| compound | symmetry | functional | theoretical Eg^SOC [eV] |
|---|---|---|---|
| S8 Tc1 Tl3 U3 | R-3m | r²SCAN+rVV10 | 0.05 |
| Cu2 O24 P6 Sb1 V3 | P1 | r²SCAN+U | 0.00 |
| Si1 Te5 Zr4 | C2/m | r²SCAN+rVV10 | 0.00 |
| Hf1 Mn5 Ta4 | P4/mmm | r2SCAN | 0.00 |